First-principles data

With PET-MAD-S 1.6 (machine-learned potential), we obtain for MoSbAs (space group C2/m) a cell volume per atom of 20.0 Å3/atom.
Calculations on stannite SnHgCu2S4 (biaxially strained by -1.5% in the (001) plane) with HSE06 yield a cell volume per atom of 21.4 Å3/atom.
Calculations on MgBe3P2N6 (space group P1) with r2SCAN yield a cell volume per atom of 8.5 Å3/atom.
Calculations on AlPtMo5Nb (space group Pmm2) with PBEsol yield a cell volume per atom of 15.4 Å3/atom.